First-principles data

Task: estimate the RPBE at r2SCAN's lattice result for a pair made of a Si substitutional on Hf and the Hf vacancy (Si_{Hf}–V_{Hf}) in ferroelectric orthorhombic hafnium(IV) oxide (defect charge -4, C1 point symmetry).
Answer: minimum Si-O bond distance at the defect site 1.588 angstrom

Q: What does r2SCAN+rVV10 give for a surface Si atom (bonded to O and 2 Ge, and to F of the adsorbate; 0.7 Å below the adsorbate-free surface's top heavy atom) beside reacted SF6 (split into F4S (with no bond to the surface) and 2 × F (on Si)) on Si0.5Ge0.5(100), with OH on each dimer's Si and H on its Ge, on alternate sides of the row (coverage 0.82 per nm²) (remark: one random arrangement of the alloy; other products may be lower)?
A: The d_Si-O is 1.65 angstrom, the Si-Ge bond length (min) is 2.42 angstrom, the Si-Ge bond length (max) is 2.45 angstrom and the substrate–adsorbate bond distance d(Si–F) is 1.63 angstrom.

Task: estimate the r2SCAN result for a pair made of a Si substitutional on Y and the O vacancy (Si_{Y}–V_{O}) in C-type yttrium sesquioxide (defect charge -3, C1 point symmetry).
Answer: silicon–oxygen bond distance in the defect center 1.771 angstrom and net spin magnetic moment 0 Bohr magnetons